Computed values

Compound & Symmetry & Case & Functional & Remark & Result & experiment \\
\hline
KAlGeO4 & P21, #4 & - & r²SCAN & - & net moment 0.0 μB per atom & - \\
SrLaZnSbO6 & Pc, #7 & - & r²SCAN & - & bulk modulus 147 GPa & - \\
Pb2ZrTiO6 & I4mm, #107 & neutral oxygen vacancy & r²SCAN & - & change of the net moment by a vacancy 0.00 μB & - \\
(011) LiMgMnIn13GaAs16 surface & C2, #5 & - & r²SCAN & on the MgIn3As4 side of (011), with the saddle 0.16 eV below the gas & barrier to splitting gaseous H2O in r2SCAN 0.00 eV & - \\
ordered Ba0.875Ca0.125O2 & I-42m, #121 & - & r²SCAN & - & density 5.36 g/cm³; energy above competing phases 29 meV/atom; cohesive energy 4.64 eV/atom & - \\
AlTaN2 & P63/mmc, #194 & hydrogen interstitial defect & r²SCAN & - & binding energy of one added H atom -2.23 eV; volume that one added H atom takes up 3.8 Å³; change of the cell's net moment with one H atom added 0.00 μB & - \\
TlBiS2 & P63/mmc, #194 & - & HSE06 with spin-orbit coupling & - & computed band gap 0.4 eV & TlBiS2 (R-3m): band gap = 0.4 eV \\
BaNi3O7 & R-3, #148 & - & r2SCAN+U & - & bulk modulus 98 GPa & - \\
Ca2ZrO4 & Pbam, #55 & - & r²SCAN & - & shear modulus 74 GPa; Young's modulus 187 GPa & - \\
PdTi8Ge4Te8 & R-3m, #166 & - & r²SCAN & - & net moment 0.0 μB per atom & - \\
Co2Ir3 & R-3m, #166 & - & r²SCAN & - & energy of formation 0.0 eV per atom & - \\
(101) Bi4SbS7 surface & Cm, #8 & - & r2SCAN+rVV10 & - & surface energy 0.3 J/m² & - \\
Li7AlNb2O10 & P-1 & - & r²SCAN & - & depth of the self-trapped electron's level 1.92 eV; electron self-trapping energy 0.80 eV; depth of the level of an electron self-trapped on Nb 1.92 eV & - \\
KNaCaO2 & P-3m1, #164 & - & r2SCAN+rVV10 & - & volume 18 Å³ per atom & - \\
Mg4ZrN4 & P-1 & - & r²SCAN & - & density 3.53 g/cm³; energy above competing phases 115 meV/atom; cohesive energy 4.63 eV/atom & - \\
(10-17) CsErS2 surface & R-3m, #166 & - & r²SCAN & - & surface energy 0.4 J/m² & - \\
(100) LuZr2Pt3Sn2Bi surface & Imm2, #44 & - & r²SCAN & - & surface energy 1.6 J/m² & - \\
LiTi4S8 & F-43m, #216 & - & r²SCAN & - & volume 19 Å³ per atom & - \\
PbPoO3 & P21/c & - & r²SCAN & - & density 8.97 g/cm³; energy above competing phases 38 meV/atom; cohesive energy 3.82 eV/atom & - \\
Bi10PdO9Br10 & P-4 & - & r2SCAN+rVV10 & - & volume 22 Å³ per atom & - \\
RhPtAs4 & P21/c, #14 & - & r²SCAN & - & shear modulus 53 GPa; Young's modulus 142 GPa & - \\
(401) LiSrCu surface & C2/m, #12 & - & r²SCAN & - & work function 2.7 eV & - \\
SrCa3Lu8O16 & Pm, #6 & - & an estimate of Ce³⁺'s light (r2SCAN+U ΔSCF and a learned potential's force constants, scaled to measurement) & - & estimated energy of Ce³⁺'s 5d-4f emission 2.48 eV & - \\
AgHgCdTe3 & C2/m & (11-8) surface & r2SCAN+rVV10 & - & work function 5.2 eV & - \\
(11-2) Gd2Th2UO10 surface & C2/m, #12 & - & r²SCAN & - & surface energy 0.8 J/m² & - \\
Er2Pd2O7 & Fd-3m & - & r²SCAN & - & volume 12 Å³ per atom & - \\
Sb8Te9 & R-3m & - & r2SCAN+rVV10 & - & net moment 0.0 μB per atom & - \\
Ru2GaAlGe & I4mm, #107 & - & r2SCAN-L & - & net moment 0.0 μB per atom & - \\
Ba3Nb8HO13 & Cmmm & - & r²SCAN & - & energy of formation -2.6 eV per atom & - \\
(110) PtAg2 surface & Cmcm, #63 & - & r2SCAN+rVV10 & - & work function 4.4 eV & - \\
Sn2Ta2O7 & P21/c, #14 & - & r²SCAN & - & computed band gap 3.0 eV & - \\
CaSmSi2 & Pmmn, #59 & - & r²SCAN & - & volume 23 Å³ per atom & - \\